r2SCAN on HSE06 geometries run on 4H-SiC [P63mc], B on C's site next to N on C's site, 4H polytype, charge +1, spin 1/2, on the hexagonal site of C and the quasi-cubic site of C, about C1 symmetry, nucleus: Si with 3 C at 1.89 to 1.90 Å and 1 B at 1.92 Å, 1.92 Å from the atom with the most spin finished: Voronoi spin population of the atom = 0.002 electrons
DD-PBE0 on HSE06 geometries run on silicon (Si), gallium-vacancy complex (VSi–GaSi), charge -1, spin 1, about C3v symmetry, nucleus: Ga with 3 Si at 2.39 Å, part of the defect, 3.73 Å from the atom with the most spin finished: Voronoi spin population of the atom = -0.004 electrons
HSE06 run on monoclinic hafnia [No. 14], titanium interstitial (Ti_i), charge -1, spin 1/2, about C1 symmetry, nucleus: Hf with 7 O at 2.10 to 2.30 Å and 1 Ti at 2.51 Å, 2.51 Å from the atom with the most spin finished: Voronoi spin population of the atom = 0.070 electrons, p-projected spin magnetization within the atom's PAW sphere = 0.001 electrons, d-projected spin magnetization within the atom's PAW sphere = 0.068 electrons
DD-PBE0 on HSE06 geometries run on β-silicon nitride [No. 176], vacancy–titanium defect pair (VN–TiSi), charge 0, spin 1/2, on the N site with 3 Si at a mean 1.73 Å, about Cs symmetry, nucleus: Ti with 4 N at 1.91 to 2.75 Å, part of the defect and with the most spin finished: Voronoi spin population of the atom = 0.628 electrons